{"formula": "Cs1 H2 K1", "sg": "R3m", "xc": "LDA", "calculated band-gap energy [eV]": 2.28}
{"formula": "Ga1 In1 Pt2", "sg": "P4/mmm", "xc": "LDA", "remark": "doubtful", "average Fermi velocity [10⁵ m/s]": 6.995}